PBEsol predicts that Sm2ZnAl (P4/mmm) (remark: without LO-TO splitting) has a top optical phonon of 210 cm⁻¹.
rVV10 gives trigonal ordered TiS<sub>0.5</sub>Se<sub>1.5</sub> (P-3m1, #164) (remark: without LO-TO splitting) a top optical phonon of 337 cm⁻¹.